Calculated properties

[SOGGA11] trigonal MoHf2SiC4 [P3m1], P3m1 ordering, 10% unlike pairs: calculated E_gap = 0.0 eV
[SOGGA11-X] trigonal Si5Ge6C [P3m1], +1.5% [0001] uniaxial strain, lateral dimensions fixed (remark: doubtful): calculated E_gap = 0.9 eV
[rSCAN] trigonal ordered Sr0.5Ca0.5AuGa [P-3m1]: calculated E_gap = 0.0 eV
[MGGAC] orthorhombic ZnBa2O3 [Immm], +2% [100] uniaxial strain, lateral dimensions fixed: calculated E_gap = 1.2 eV
[HSE] orthorhombic ordered Mg0.5Hg0.5SnSe2 [Imma], Imma ordering, 62% unlike pairs: calculated E_gap = 0.0 eV
[optPBE-vdW] rhombohedral BiInS2 [R-3m], +2.4% biaxial strain parallel to (0001), zero out-of-plane strain: calculated E_gap = 0.0 eV
[GGA-PBEsol] tetragonal ZnTl2F4 [I4/mmm]: calculated E_gap = 3.4 eV
[DD-PBE0] rhombohedral Sr2TeCl2 [R-3m]: calculated E_gap = 4.4 eV
[HSE] rhombohedral ordered Mg0.5Cd0.5S0.75Te0.25 [R3m]: calculated E_gap = 1.4 eV
[DD-RSH-CAM] tetragonal AgH4WNSe4 [I-4], lattice fixed to that of AgH4WNS4: calculated E_gap = 2.0 eV
[GGA-PBEsol] rhombohedral ordered In0.5Al0.5P0.75Sb0.25 [R3m], (11-20)-plane biaxial strain: -2%: calculated E_gap = 0.0 eV
[HSE] monoclinic BaGe3Te4 [Pm], (100)-plane biaxial strain: +1.5%: calculated E_gap = 0.9 eV